r2SCAN+rVV10 run on CrGeTe3 in R-3 finished: u_rms of Cr along c at 298 K = 0.123 Å, Cr RMS displacement ⊥ c at 298 K = 0.089 Å, u_rms of Ge along c at 298 K = 0.135 Å, Ge RMS displacement ⊥ c at 298 K = 0.094 Å, u_rms of Te along c at 298 K = 0.123 Å, Te RMS displacement ⊥ c at 298 K = 0.097 Å
r2SCAN + SOC run on HoBi in Fm-3m, electrons (remark: The undoped crystal's own electrons and holes change the coefficient by 10 μV/K or more up to 10²¹ per cm³ at 300 K, up to 10²¹ at 600 K and up to 10²¹ at 900 K, and the second set's often at heavier doping and lower temperature too. Those values hang on the overlap, and on giving electrons and holes the same relaxation time. r2SCAN can close a real gap. In the DFT code and without spin-orbit coupling, HSE06 gives these bands no gap) finished: Seebeck coefficient at 900 K and a carrier concentration of 1e+18 cm⁻³ = -17 μV K⁻¹, Seebeck coefficient at 900 K and a carrier concentration of 1e+19 cm⁻³ = -18 μV K⁻¹, Seebeck coefficient at 900 K and a carrier concentration of 1e+20 cm⁻³ = -18 μV K⁻¹, Seebeck coefficient at 900 K and a carrier concentration of 1e+21 cm⁻³ = -24 μV K⁻¹